Computed values

Ga1 N6 Sc1 Y4 (#12) by r²SCAN -> hole eff. mass (directional harmonic avg.) 0.444 m_e
Ge2SnN4 (R3m) by PBEsol (remark: doubtful) -> hole eff. mass (directional harmonic avg.) 1.148 m_e
MgGa2S2Te2 (P1) by GLLB-SC -> hole eff. mass (directional harmonic avg.) 1.000 m_e
Cs6 F2 O8 S1 Te1 (#216) by PBEsol (remark: doubtful) -> hole eff. mass (directional harmonic avg.) 3.562 m_e
Bi1 Ca2 Mg2 P2 Sb1 Sr2 (#8) by PBEsol+D3 -> hole eff. mass (directional harmonic avg.) 0.335 m_e
BaSbO3 (C2/m) by PBEsol (remark: doubtful) -> hole eff. mass (directional harmonic avg.) 0.617 m_e
In1 N6 Sc2 Y3 (#65) by r2SCAN+D3(BJ)-ATM -> hole eff. mass (directional harmonic avg.) 0.367 m_e
LaIn2ScO6 (P1) by r²SCAN (remark: doubtful) -> hole eff. mass (directional harmonic avg.) 3.853 m_e
Na2HfI6 (R-3) by LDA -> hole eff. mass (directional harmonic avg.) 0.699 m_e
K4 Pd2 Se3 Te1 (#8) by PBEsol (remark: doubtful) -> hole eff. mass (directional harmonic avg.) 1.474 m_e
Al1 As2 Ca2 Ga1 O2 (#8) by HSE06 -> hole eff. mass (directional harmonic avg.) 0.274 m_e, energy relative to the composition-weighted average of CaAlAsO and CaGaAsO in their P63mc forms 0.892 meV per atom
MgCd3Zn2Se6 (Cm) by r²SCAN -> hole eff. mass (directional harmonic avg.) 0.357 m_e
Cd1 Cu2 I4 (#42) by HLE16 -> hole eff. mass (directional harmonic avg.) 1.066 m_e
HfSi6C7 (Imm2) by r²SCAN -> hole eff. mass (directional harmonic avg.) 0.674 m_e
Hg1 O2 Sr1 (#166) by r²SCAN -> hole eff. mass (directional harmonic avg.) 1.272 m_e
Ga1 N4 P1 Zn2 (#82) by vdW-DF2 -> hole eff. mass (directional harmonic avg.) 1.074 m_e
In3 La2 S2 Se4 Y1 (#2) by r²SCAN -> hole eff. mass (directional harmonic avg.) 0.353 m_e, energy relative to the composition-weighted average of La₂YIn₃S₆ and La₂YIn₃Se₆ in their C2/m forms -2.330 meV per atom
Ag3 As1 O3 (#161) by WC -> hole eff. mass (directional harmonic avg.) 1.311 m_e
hafnium trisulfide (HfS₃) (#11) by GLLB-SC -> hole eff. mass (directional harmonic avg.) 0.733 m_e
MgSn3O4 (C2/m), sheet, 1 layer by rVV10 -> hole eff. mass (directional harmonic avg.) 4.145 m_e
H2 Li1 N1 (#15), nanosheet, 1 layer by optB88-vdW -> hole eff. mass (directional harmonic avg.) 1.226 m_e
AgSbHF5 (I4mm) by HLE17 (remark: doubtful) -> hole eff. mass (directional harmonic avg.) 1.727 m_e
I4 N4 Th3 Zr1 (#107) by rev-vdW-DF2 (remark: doubtful) -> hole eff. mass (directional harmonic avg.) 0.522 m_e
Cd1 K1 Li1 O2 (#12) by vdW-DF-C09 (remark: doubtful) -> hole eff. mass (directional harmonic avg.) 2.489 m_e
Cd2 Mg1 S1 Te3 Zn1 (#8) by r²SCAN -> hole eff. mass (directional harmonic avg.) 0.331 m_e, energy relative to the composition-weighted average of Cd₂Zn₂STe₃ and Cd₂Mg₂STe₃ in their P3m1 forms 2.508 meV per atom
Ga2SeS, sheet by LDA (remark: doubtful) -> hole eff. mass (directional harmonic avg.) 2.979 m_e
Na3Sr2CaSb2Bi (Amm2) by PBEsol -> hole eff. mass (directional harmonic avg.) 0.227 m_e, G_Hill 22.54 GPa, isotropic Young's modulus in the Voigt–Reuss–Hill (VRH) scheme 54.49 GPa, Poisson's ratio (Voigt–Reuss–Hill average) 0.209, longitudinal sound speed in the polycrystalline material 3.705 km s⁻¹
Ca2Li8AsP3 (Pm) by PBEsol -> hole eff. mass (directional harmonic avg.) 0.379 m_e, energy relative to the composition-weighted average of CaLi₄P₂ and CaLi₄As₂ in their R3̄m forms 1.808 meV per atom